Task: estimate the r2SCAN+rVV10 result for a neutral Ti vacancy in TiNi4Au [F-43m] (24-atom cell, from the pure elements).
Answer: defect formation energy 4.81 eV

Q: What does SevenNet-0 (machine-learned potential) give for the point defect V$_\text{Zn}^{0}$ (next to 3 S and 1 Se) in ordered Cd$_{0.25}$Zn$_{0.75}$S$_{0.75}$Se$_{0.25}$ [Pma2, no. 28] (32-atom supercell, referenced to the pure elements)?
A: The defect formation energy is 2.82 eV.

Task: estimate the LDA result for the point defect V$_\text{In}^{0}$ (4-fold site) in MgIn$_5$Se$_8$ [I$\bar{4}$m2, no. 119] (28-atom supercell, referenced to the pure elements) (remark: doubtful: it includes the strain energy of another functional's geometry).
Answer: defect formation energy 1.35 eV

Q: What does SevenNet-0 (machine-learned potential) give for the point defect Ru$_\text{Co}^{0}$ (14-fold site) in Ru$_2$Co$_3$Al$_5$ [P4/mmm, no. 123] (40-atom supercell, referenced to the pure elements)?
A: The defect formation energy is 0.05 eV.

Q: What does PBEsol give for the point defect V$_\text{Al}^{0}$ (site 3 of 3) in Ni$_6$GaAl$_5$ [Cmmm, no. 65] (36-atom supercell, referenced to the pure elements)?
A: The defect formation energy is 2.79 eV.

Task: estimate the r2SCAN result for the point defect Al$_\text{P}^{0}$ (site 2 of 4) in ordered Ga$_{0.2}$Al$_{0.8}$P$_{0.8}$As$_{0.2}$ [Cm, no. 8] (30-atom supercell, referenced to the pure elements).
Answer: defect formation energy 4.79 eV

Q: What does MACE-MPA-0 (machine-learned potential) give for a neutral Ba vacancy (site 2 of 2) in Ba2NiP [R3m] (28-atom cell, from the pure elements)?
A: The defect formation energy is 1.49 eV.

Q: What does PBEsol give for the point defect V$_\text{Ni}^{0}$ (site 2 of 3) in Fe$_4$Ni$_3$ [P$\bar{1}$, no. 2] (28-atom simulation cell, Fe-rich chemical potentials)?
A: The defect formation energy is 2.25 eV.

Q: What does HSE06 give for the point defect C$_\text{i}^{0}$ in SnGe$_{14}$C [P3m1, no. 156] (48-atom supercell, referenced to the pure elements) (remark: doubtful: it includes the strain energy of another functional's geometry)?
A: The defect formation energy is -0.23 eV.

Task: estimate the HSE06 result for a neutral Ba-on-Mg antisite in Ba3Mg2Zn [P4/mmm] (24-atom cell, from the pure elements) (remark: doubtful: it includes the strain energy of another functional's geometry).
Answer: defect formation energy 0.68 eV

Q: What does HSE06 give for the point defect V$_\text{Ge}^{0}$ (site 1 of 2) in Y$_6$Ge$_3$Se$_2$Te [C2/m, no. 12] (36-atom supercell, referenced to the pure elements) (remark: doubtful: it includes the strain energy of another functional's geometry)?
A: The defect formation energy is 2.26 eV.

Q: What does HSE06 give for the point defect V$_\text{Al}^{0}$ (site 3 of 3) in La$_2$CoAl$_8$ [P4/mmm, no. 123] (33-atom supercell, referenced to the pure elements) (remark: doubtful: it includes the strain energy of another functional's geometry)?
A: The defect formation energy is 1.77 eV.